Calculated properties

Ag2FeGaTe4 (P-4m2) was studied in r2SCAN+rVV10, where its largest atomic moment equals 3.42 μB, its magnetisation equals 0.00 T and its lead of parallel spins over the best other order equals -314 meV per magnetic atom.
MgTi3O4 (Pm-3m) was studied in r2SCAN+U, where its largest atomic moment equals 1.24 μB, its magnetisation equals 0.00 T and its lead of parallel spins over the best other order equals -178 meV per magnetic atom.
tetragonal La3B2 (P4/mbm) was studied in DFT-r2SCAN, where its largest atomic moment equals 0.18 μB, its magnetisation equals 0.00 T, its size of the spin polarisation at Fermi level equals 0.00 % and its lead of parallel spins over the best other order equals -153 meV per magnetic atom.
Hf3In2Ga (P63/mmc) was studied in DFT-r2SCAN, where its largest atomic moment equals 0.28 μB, its magnetisation equals 0.13 T, its size of the spin polarisation at Fermi level equals 11 % and its lead of parallel spins over the best other order equals 39 meV per magnetic atom.